Calculated properties

compound & symmetry & case & functional & remark & result \\
\hline
N$_2$H$_4$ on W(110) with one threefold-hollow O per two surface W atoms in a (2×1) arrangement & - & adsorbed as the whole molecule, 0.88 per square nanometre & vdW-DF2 & not checked against measurements & adsorption energy (negative if bound) -1.08 eV \\
bare TiN(100) & - & reaction [C4H7O]* + Ru(tmm)(CO)3 → [C4H7O]Ru(tmm)(CO)2* + CO (Ru(tmm)(CO)3 = tricarbonyl(trimethylenemethane)ruthenium) at a full inhibitor layer of butanal (bound by butanal → C4H7O* + ½ H2; 5.6 per nm²), 1.78 nm² cell, gas at 10 Pa & transition-state theory on optB88-vdW//r2SCAN+rVV10 & not checked against measurements; an unconfirmed saddle; with estimated vibrations & log10 of the reverse rate constant in s⁻¹ (250 °C) 9.8; log10 of the reaction probability per collision (250 °C) -28.2 \\
aqueous conversion of [Cu(C2H2N3)(H2O)5]⁺ (octahedral, doublet, ligand bound by 1 ring N) to [Cu(C2H3N3)(OH)(H2O)2]⁺ (square planar, doublet, ligand bound by 1 ring N, protonated at ring N) & - & balanced by liquid water; ligand, in any protonation state: 1,2,4-triazole & ωB97M-V/SMD//B3LYP-D4 with no outer waters & not checked against measurements & standard Gibbs energy change at 25 °C 7.3 kJ/mol \\
amorphous In-Zn oxide (In:Zn = 1:2) & - & In atom (bonded to 6 O; 3.82 Å from the defect) at an O vacancy (charge +2; the missing O was bonded to 3 In and 2 Zn; nearest metals Zn at 2.2 Å, In at 2.4 Å, In at 2.4 Å, Zn at 2.4 Å and In at 2.6 Å) & LAK on r2SCAN geometries & such values missed their lab check, which had only other elements; a learned potential made the glass & quadrupole coupling C_Q of ¹¹⁵In 55 MHz \\
gaseous 1-methoxy-2-methyl-2-propanol (Hmmp) & - & C atom (bonded to 2 H, O and C), isolated molecule & r2SCAN ΔSCF on r2SCAN+rVV10 geometries & - & core-level C 1s binding energy (from the vacuum level, calibrated to one measured line) 291.91 eV; core-level C 1s binding-energy shift (relative to C bonded to 4 H in gaseous CH4) 1.07 eV; initial-state part of the C 1s shift (relative to C bonded to 4 H in gaseous CH4) 1.87 eV; final-state (screening) part of the C 1s shift (relative to C bonded to 4 H in gaseous CH4) -0.80 eV \\
tetragonal Si1 Ta2 & I4/mcm & off-center Cl on the Ta site & RPBE & not checked against measurements & formation energy relative to that of Cl's most stable site (extreme Ta-rich limit, where a native defect costs no energy) 2.64 eV; formation energy relative to that of Cl's most stable site (extreme Si-rich limit, where a native defect costs no energy) 0.00 eV; formation energy relative to that of Cl's most stable site (chemical potentials midway between their two extremes) 0.00 eV \\
CO$_2$/IrSi(011), Si-terminated, axes b < a < c & - & - & optB88-vdW//rev-vdW-DF2 & the same calculation in rev-vdW-DF2 missed its lab check & adsorption energy (negative if bound) -0.95 eV; formation energy (against H2O(g), CH4(g) and H2(g)) 0.93 eV \\
second intermediate in the aqueous cleavage of the Ge-O bond of Ge(OH)F2-OGe(OH)3 (a cluster model of GeO2) by H2O2 (keeping its O-O bond) & - & 3 further explicit waters, etchant at 1 mol/L, associative path; at this point: adduct & B3LYP-D4/C-PCM & - & Ge-O distance (bond to the leaving group) 1.823 Å \\
reaction GeClI(g) + e⁻ → GeI(g) + Cl⁻(g) & - & - & B2GP-PLYP-D3(BJ)//ωB97X-D3(BJ) & not checked against measurements & thermochemical threshold energy at 0 K 0.40 eV \\
fragmentation of adsorbed SiH$_2$N(CH$_3$)$_2$ into N(CH$_3$)$_2$ and SiH$_2$ adspecies on Si-terminated t-WSi$_2$(112) & - & - & r2SCAN+rVV10//rev-vdW-DF2 & not checked against measurements & reaction energy (each species adsorbed separately) 0.02 eV \\
(Co_WV_Se) pair in suspended monolayer 2H-WSe$_2$ & - & - & hybrid DFT (HSE06) & may be a broken-symmetry spin state; such sites, shapes and spins missed their lab check & net spin moment (charge +1) 0.0 μB \\
fluorinated α-Al2O3(0001), with 10.2 F per nm² & - & reaction Al(CH3)2* + F* → Al vacancy + AlF(CH3)2(g) at a top Al atom (originally bonded to 3 F and 3 O), in a rebuilt form of the surface, 1.37 nm² cell & r2SCAN+rVV10 & not checked against measurements; a state may be metastable; the starting site has a lower form; the surface has many rebuilt forms, and lower ones may exist & desorption energy of the etch product 3.35 eV \\
breaking of the In–O bond in the [In(OH)$_3$-OSi(OH)$_3$]⁻ cluster model of indium silicate by aqueous OH⁻ & - & microsolvated by 3 additional H2O, c(etchant) = 1 mol/L, bond hydrolysis & r2SCAN-D4/SMD//B3LYP-D4 & this method missed its lab check; continuum solvation is poor at so high a charge; the metal has fewer neighbors than in many solids, so may react far more easily than its film; the metal may hold too few waters; ωB97M-V's barriers on metals are below measured ones; forms with a further bridge, which can be much lower, were left out & Gibbs energy barrier at 25 °C (largest rise from the reactants or any minimum reached first) 37.5 kJ/mol; log10 of the Eyring rate per bond in s⁻¹ (25 °C, 1 mol/L of etchant) 6.2 \\
reaction SiClI3* → SiI3* + Cl* on Si-terminated ZrSi2(021) (axes c < a < b) & - & - & r2SCAN+rVV10//rev-vdW-DF2 & not checked against measurements & reaction energy (each species adsorbed separately) -1.88 eV \\
non-crystalline In–Ga–Zn oxide with [In]:[Ga]:[Zn] = 3:1:2 & - & Zn atom (bonded to 4 O; 3.83 Å from the defect) at an O vacancy (charge +2; the missing O was bonded to 1 In, 1 Ga and 2 Zn; nearest metals Zn at 2.6 Å, Zn at 2.9 Å, Ga at 3.1 Å, In at 3.1 Å and In at 3.4 Å) & HSE06 on r2SCAN geometries & such values missed their lab check; a learned potential made the glass; includes a lasting rearrangement of the glass & quadrupole coupling C_Q of ⁶⁷Zn -16.2 MHz \\
tetragonal Al1 Ti1 & P4/mmm & suspended 0.76 nm diameter [110]-oriented nanowire, indices of the four-atom cell, 8 atoms per repeat, as Al4Ti4, 300 K, current along the wire & RPBE on rescaled r2SCAN geometries & not checked against measurements & ballistic conductance 5.19 G₀; ballistic conductance per cross-sectional area 0.860 ×10¹⁵ S/m²; ratio to the bulk's ballistic conductance per area 1.02; ratio to the bulk's conductivity (at the same constant relaxation time) 0.846; share of the ballistic conductance in the majority spin channel 66 % \\